ZnCd2O3 in Cmc2_1, (100) surface plane; r2SCAN; surface energy: 1.01 J m-2
LiGaSe2 in Pna21, (010) surface; r2SCAN; surface energy: 0.41 J m-2
Heusler SnPd2Dy, (110) surface plane; r2SCAN; surface energy: 1.07 J m-2
BiY3Te2 in Immm, (010) surface plane; r2SCAN; surface energy: 0.44 J m-2
CuSbS3 in R-3, (0001) surface plane; r2SCAN+rVV10; surface energy: 0.18 J m-2
SnMgAsP in Cc, (221) surface plane; r2SCAN; surface energy: 0.76 J m-2
Ni2GeSi in P2_1/m, (001) surface plane, non-spin-polarized; r2SCAN; surface energy: 1.43 J m-2
Sc2TeS2 in Immm, (010) surface plane; r2SCAN+rVV10; surface energy: 0.55 J m-2
B27 titanium monosilicide, (210) surface plane; r2SCAN; surface energy: 1.59 J m-2
calcium magnesium oxide in Pmmn, (010) surface plane; r2SCAN; surface energy: 0.77 J m-2
AlGeP in P3m1, (01-12) surface plane; r2SCAN+rVV10 (remark: may be polar); surface energy: 1.31 J m-2
Na3BrCl2 in P-3m1, (10-11) surface plane; r2SCAN; surface energy: 0.28 J m-2
CdAuSm in P-62m, (30-32) surface plane; r2SCAN; surface energy: 1.07 J m-2
TlAgTe in Pnma, (101) surface; r2SCAN+rVV10; surface energy: 0.43 J m-2
La3SiO2N3 in Fmm2, (001) surface plane; r2SCAN (remark: may be polar); surface energy: 1.41 J m-2
Sc6SbS5 in C2/m, (10-1) surface plane; r2SCAN; surface energy: 0.53 J m-2
InZnAgTe3 in C222_1, (021) surface plane; r2SCAN+rVV10; surface energy: 0.46 J m-2
Ti5Al2Sn in I4/mmm, (114) surface; r2SCAN; surface energy: 1.63 J m-2
SnSe3 in P2_1/m, (10-2) surface plane; r2SCAN+rVV10; surface energy: 0.29 J m-2
lithium dichromate in C2/c, (011) surface plane, non-spin-polarized; r2SCAN; surface energy: 0.23 J m-2
Al31LuSb16P16 in C2, (101) surface plane; r2SCAN; surface energy: 0.91 J m-2
Al3GaU2 in R-3m, (0001) surface plane; r2SCAN; surface energy: 1.38 J m-2
cubic Mn7SrO12, (321) surface plane; r2SCAN; surface energy: 1.35 J m-2
W8Ba7NaO32 in I-4, (001) surface plane; r2SCAN; surface energy: 0.40 J m-2